Computed values

In5GaSe6 in No. 156, neutral gallium antisite on the indium site (site 4 of 5), 36-atom cell, μ_i = μ_i(pure element) / HSE06+D3(BJ) (remark: doubtful: it includes the strain energy of another functional's geometry) / formation energy: -0.02 eV
Ba3Rh2BiO9 in No. 164, neutral oxygen vacancy (next to 1 Rh), 30-atom cell, μ_i = μ_i(pure element) / TM (remark: doubtful: it includes the strain energy of another functional's geometry) / formation energy: 2.19 eV
LaAgOSe in P4/nmm, neutral Se vacancy, 32-atom cell, from the pure elements / HSE06 hybrid DFT (remark: doubtful: it includes the strain energy of another functional's geometry) / formation energy: 2.39 eV
WRh5 in No. 189, neutral rhodium antisite on the tungsten site, Rh-rich limit, 36-atom supercell / SCAN (remark: doubtful: it includes the strain energy of another functional's geometry) / formation energy: 0.14 eV
Y3CuGa2Al3 in No. 157, neutral yttrium antisite on the aluminum site, 27-atom cell, μ_i = μ_i(pure element) / r2SCAN+SOC (remark: doubtful: it includes the strain energy of another functional's geometry) / formation energy: 1.69 eV
Pd2AgCu5 in I4/mmm, neutral Ag vacancy, 32-atom cell, from the pure elements / HSE06 hybrid DFT (remark: doubtful: it includes the strain energy of another functional's geometry) / formation energy: 0.84 eV
InAl5N5P in Cm, neutral H interstitial, 36-atom cell, from the pure elements / PET-OMat-S (machine-learned potential) / formation energy: 1.12 eV
Ba2MgAu3Zn4 in No. 115, neutral gold vacancy (4-fold site), 30-atom cell, μ_i = μ_i(pure element) / HSE06 hybrid DFT (remark: doubtful: it includes the strain energy of another functional's geometry) / formation energy: 1.71 eV